First-principles data

The S_C–Va_C pair in 4H-SiC (4H polytype, charge +2, Cs symmetry) was studied in r2SCAN meta-GGA, where its mean distance from S to 3 Si neighbours (for the defect's S) equals 2.182 Å and its net spin moment equals 0 μB.